DFT results

Task: estimate the GGA-PBE result for Sn2GeSiO8 (space group No. 65) (remark: without LO-TO splitting).
Answer: highest phonon wavenumber at q = 0 (without LO–TO splitting) 774 1/cm

Task: estimate the LDA (VWN) result for Ta3VC4 (space group C2/m) (R-3m order).
Answer: N(E) within ~0.4 eV of E_F 0.387 states/eV per atom

Q: What does GGA-PBEsol give for O2-lithium cobalt dioxide (space group No. 186) (-1.5% (0001) biaxial strain)?
A: The ε_⊥ (normal to the (0001) plane) is 0.826 %.

Q: What does DFT-LDA give for zincblende stannous telluride (remark: doubtful: it includes the strain energy of another functional's geometry)?
A: The energy relative to the Cmcm phase is 343.5 meV per atom.